Calculated properties

121Sb Mössbauer spectroscopy of Cs₃TlSb₂ (space group Ibam) was studied in r²SCAN+rVV10, where its δIS (Sb, rel. to InSb) equals -0.04 mm/s, its Sb quadrupole interaction eQV_zz equals 14.40 mm/s, its main component Vzz of the EFG tensor at Sb equals -32.8 ×10²¹ V/m² and its electric field gradient asymmetry η at the antimony nucleus equals 0.22.
Ni₃Al₂ (space group Fdd2) was studied in r²SCAN, where its ρλ along the worst axis equals 24.3 ×10⁻¹⁶ Ω m².
NiMnO2F2 (space group P2/c) was studied in r²SCAN+U, where its average QTAIM charge of Ni equals 1.48 e, its average QTAIM charge of Mn equals 2.05 e, its average QTAIM charge of O equals -1.03 e and its average QTAIM charge of F equals -0.74 e.
Within r²SCAN, 99Ru Mössbauer spectroscopy of CrMnRu (space group Imma) is found to have a Ru isomer shift relative to Ru metal of -0.13 mm/s, a Ru quadrupole interaction eQV_zz of -0.11 mm/s, a main component Vzz of the EFG tensor at Ru of -1.43 ×10²¹ V/m² and an electric field gradient asymmetry η at the ruthenium nucleus of 0.89.
Hf4Rh12P (space group Im-3m) was studied in r²SCAN, where its free-carrier plasma energy without interband screening equals 4.00 eV, its ħω of the lowest plasmon equals 10.39 eV, its percentage of solar radiation absorbed by an opaque slab equals 43 %, its T_lum (film thickness 10 nm) equals 17 % and its mean imaginary part of the interband dielectric function from 800 to 2500 nm equals 34.
Ba₂LaNbO₆ (space group Pn3̄) was studied in r²SCAN, where its electron band mass equals 1.00 m₀.
BaSrSiSe₄ (space group P2₁/m) was studied in GW (G0W0 from r²SCAN), where its theoretical energy gap equals 3.94 eV.
Sc2Cu3Si (space group P63/mmc) was studied in r²SCAN, where its average QTAIM charge of Sc equals 1.50 e, its average QTAIM charge of Cu equals -0.72 e and its average QTAIM charge of Si equals -0.84 e.
KHS₄ (space group P1̄) was studied in HSE, where its theoretical energy gap equals 2.22 eV.
LaBiS (space group I4/mmm) was studied in r²SCAN+rVV10, where its elastic shear modulus equals 41.6 GPa, its elastic modulus (E) equals 104 GPa, its Poisson's ratio equals 0.25, its theoretical density equals 7.57 g/cm3, its inverse volume compressibility equals 67.2 GPa and its A^U equals 0.58.
Within r²SCAN, Ca₃Al₁₁ (space group Immm) is found to have an average Bader volume per Ca atom of 14.2 Å^3 and an average Bader volume per Al atom of 21.9 Å^3.
BiMg30NiO32 (space group Pmmm) was studied in r²SCAN+U, where its formation energy relative to the convex hull equals 81 meV per atom, its theoretical density equals 4.06 g/cm3 and its formation energy with SOC equals -2.843 eV atom⁻¹.
Li2SrPbBr6 (space group R3) was studied in r²SCAN+rVV10 shifted to the HSE06 gap, where its direct absorption edge (α = 1 μm⁻¹) equals 4.53 eV, its theoretical absorption onset relative to the band gap equals 0.16 eV, its direct absorption edge (α = 10 μm⁻¹) equals 4.87 eV, its absorption coefficient at 589 nm from direct transitions equals 0.00 per μm and its ideal PCE at 0.5 μm absorber thickness (direct transitions only) equals 0.0 %.
Within r²SCAN, Ca₂SnO₂S₂ (space group C2/m) is found to have an electron band mass of 1.50 m₀.
Mg₂AgIn₃ (space group Pmm2) was studied in r²SCAN, where its average Bader volume per Mg atom equals 8.2 Å^3, its average Bader volume per Ag atom equals 27.3 Å^3 and its average Bader volume per In atom equals 31.0 Å^3.
Mo2RhPt6 (space group C2/m) was studied in r²SCAN, where its theoretical energy gap equals 0.00 eV.
Within r²SCAN, Hf₆PtTe₂ (space group P6̄2m) is found to have a bulk modulus of 136 GPa.
Within r²SCAN, Ti3Ag2 (space group I4/mmm) is found to have a main component Vzz of the EFG tensor at Ag of -6.25 ×10²¹ V/m² and an electric field gradient asymmetry η at the silver nucleus of 0.02.
Within r²SCAN, ordered Sr₀.₅Ca₀.₅SnO₃ (space group Pmn2₁) is found to have a single-crystal elastic constant C44 of 86.4 GPa, a single-crystal elastic constant C55 of 83.1 GPa and a single-crystal elastic constant C66 of 95.9 GPa.
RhSnIrO₆ (space group P4₂nm) was studied in r²SCAN, where its mean atomic volume equals 11.1 Å3/atom.
Within r²SCAN+rVV10, Y₃Sc₂Sb₃ (space group P6₃/mcm) is found to have a number of 5p electrons per antimony atom in filled states of 3.8 and an occupied Sb 5p band center relative to the Fermi level of -3.34 eV.
Within r²SCAN+rVV10, Cs₂YNpS₄ (space group P2/m) is found to have a conduction-band density-of-states effective mass of 0.93 m₀, a Nc at room temperature of 2.3e+19 cm^-3, a CB1–CB2 separation within the CBM spin channel of 0.02 eV, a mh* of 3.4 m₀, a valence-band density-of-states effective mass of 4.1 m₀ and an effective density of states in the valence band at room temperature of 2.1e+20 cm^-3.
K₃Ce₂PrS₆ (space group C2/m) was studied in r²SCAN+rVV10, where its conduction-band density-of-states effective mass equals 1.3 m₀, its Nc at room temperature equals 3.6e+19 cm^-3, its CB1–CB2 separation within the CBM spin channel equals 0.09 eV, its energy separation to the opposite-spin conduction band minimum equals 0.10 eV, its valence-band density-of-states effective mass equals 14 m₀ and its effective density of states in the valence band at room temperature equals 1.3e+21 cm^-3.
C₂₂H₂₇Cl₂NSn (space group C2) was studied in HSE, where its theoretical lowest direct bandgap equals 5.28 eV, its theoretical Eg (with SOC) equals 5.25 eV and its theoretical spin-orbit-corrected direct band-gap energy equals 5.28 eV.
Within r²SCAN+SOC, Tl₂U₃O₈(IO₃)₄ (space group P1̄) is found to have a spin splitting of the valence band of 0.00 meV, a valence-band spin-splitting constant of 0.00 eV Å, a CB spin splitting of 0.00 meV and a spin-splitting coefficient αCB of 0.00 eV Å.
La₂Ru₂Ga₂B (space group C2/m) was studied in r²SCAN, where its single-crystal elastic constant C44 equals 32.4 GPa, its single-crystal elastic constant C55 equals 27.6 GPa, its single-crystal elastic constant C66 equals 41.0 GPa, its single-crystal elastic constant C15 equals -15.1 GPa, its single-crystal elastic constant C25 equals 1.8 GPa and its single-crystal elastic constant C35 equals -3.2 GPa.
CrAl (space group P4/nmm) was studied in r²SCAN, where its reflectance at 450 nm equals 54 %, its reflectance at 550 nm equals 52 %, its reflectance at 633 nm equals 52 % and its reflectance at 650 nm equals 54 %.
Cs₂(SH)I (space group P2₁/m) was studied in r²SCAN+rVV10, where its S quadrupolar coupling constant CQ (absolute value) equals 31.3 MHz, its highest nuclear quadrupole resonance frequency of sulfur equals 15.6 MHz, its main component Vzz of the EFG tensor at I equals 3.00 ×10²¹ V/m², its electric field gradient asymmetry η at the iodine nucleus equals 0.08, its I quadrupolar coupling constant CQ (absolute value) equals 49.9 MHz and its highest nuclear quadrupole resonance frequency of iodine equals 14.9 MHz.
Mg₂NiAuN (space group P4/mmm) was studied in r²SCAN, where its Ni quadrupolar coupling constant CQ (absolute value) equals 4.75 MHz, its highest nuclear quadrupole resonance frequency of nickel equals 2.37 MHz and its main component Vzz of the EFG tensor at N equals 0.01 ×10²¹ V/m².
TiMo (space group Pmmn) was studied in r²SCAN, where its electronic density of states at the Fermi level N(EF) equals 0.94 per eV per atom.
Within r²SCAN shifted to the HSE06 gap+SOC, SrAu₂O₂ (space group I4₁/amd) is found to have a refractive index for 589 nm light polarised normal to the c axis of 2.90 and a n (E ∥ c, λ = 589 nm) of 2.75.
Within r²SCAN, Sc₃RuRh₂Al₃ (space group P6̄2m) is found to have a mean atomic volume of 16.7 Å3/atom.